First-principles data

DFT (r2SCAN) gives orthorhombic ZnSeO₃ [Pnma, #62] a highest infrared-active longitudinal optical mode frequency of 798 cm⁻¹. DFT (r2SCAN) predicts that orthorhombic CoPS [Pca2₁, #29] has a highest infrared-active longitudinal optical mode frequency of 497 cm⁻¹. r2SCAN and HSE06 gives Ba2AgF8 [Immm] a highest infrared-active longitudinal optical mode frequency of 606 cm⁻¹. r2SCAN and r2SCAN+rVV10 gives anorpiment (As₂S₃) a highest infrared-active longitudinal optical mode frequency of 392 cm⁻¹. r2SCAN+U and HSE06 gives h-MnYO₃ [P6₃cm, #185] a highest infrared-active longitudinal optical mode frequency of 774 cm⁻¹. r2SCAN and r2SCAN+rVV10 predicts that Rb2PtAs2 [Cmcm] has a highest infrared-active longitudinal optical mode frequency of 282 cm⁻¹. r2SCAN and r2SCAN+rVV10 gives monoclinic Al₂K₃As₃ [P2₁/m, #11] a highest infrared-active longitudinal optical mode frequency of 409 cm⁻¹. r2SCAN+U and HSE06 gives triclinic SrMn₂P₂O₈ [P-1, #2] a highest infrared-active longitudinal optical mode frequency of 1177 cm⁻¹. DFT (r2SCAN) predicts that hexagonal ordered Ge₀.₅Si₀.₅ [P-6m2, #187] has a highest infrared-active longitudinal optical mode frequency of 396 cm⁻¹. DFT (r2SCAN) gives gamma-PbGe₄O₉ a highest infrared-active longitudinal optical mode frequency of 947 cm⁻¹. DFT (r2SCAN) gives half-Heusler SnNiTi a highest infrared-active longitudinal optical mode frequency of 290 cm⁻¹. r2SCAN and r2SCAN+rVV10 gives triclinic GeTeSe [P1, #1] a highest infrared-active longitudinal optical mode frequency of 291 cm⁻¹. r2SCAN+U and HSE06 gives triclinic SrFeC₂O₆ [P-1, #2] a highest infrared-active longitudinal optical mode frequency of 1581 cm⁻¹. r2SCAN and r2SCAN+rVV10 gives orthorhombic ZnBaCl₄ [Pnna, #52] a highest infrared-active longitudinal optical mode frequency of 317 cm⁻¹. DFT (r2SCAN) gives tetragonal AlPO₄ [I-4, #82] a highest infrared-active longitudinal optical mode frequency of 1240 cm⁻¹. r2SCAN and r2SCAN+rVV10 gives orthorhombic In₂BaSe₂S₂ [Cccm, #66] a highest infrared-active longitudinal optical mode frequency of 328 cm⁻¹. DFT (r2SCAN) predicts that tetragonal ordered BaHf₀.₅Ti₀.₅N₂ [P4mm, #99] has a highest infrared-active longitudinal optical mode frequency of 825 cm⁻¹. DFT (r2SCAN) predicts that dehydrated natrolite (Al₂Na₂Si₃O₁₀) [C2, #5] has a highest infrared-active longitudinal optical mode frequency of 1134 cm⁻¹. r2SCAN and r2SCAN+rVV10 predicts that tetragonal MgK₂Cl₄ [I4/mmm, #139] has a highest infrared-active longitudinal optical mode frequency of 369 cm⁻¹. r2SCAN and r2SCAN+rVV10 predicts that monoclinic Ge₂TeS₂ [Cc, #9] has a highest infrared-active longitudinal optical mode frequency of 417 cm⁻¹. r2SCAN+U and HSE06 gives CeOCl [P4/nmm] a highest infrared-active longitudinal optical mode frequency of 541 cm⁻¹. DFT (r2SCAN) gives monoclinic AlCdCuS₃ [Cm, #8] a highest infrared-active longitudinal optical mode frequency of 502 cm⁻¹. DFT (r2SCAN) gives NiAs-type BaO a highest infrared-active longitudinal optical mode frequency of 427 cm⁻¹. Experiment gives BaO (rock salt, Fm-3m) a zone-centre LO phonon of 13.02 THz (300 K, inelastic neutron scattering). DFT (r2SCAN) predicts that rhombohedral ordered LiTa₀.₇₅Nb₀.₂₅O₃ [R3, #146] has a highest infrared-active longitudinal optical mode frequency of 911 cm⁻¹.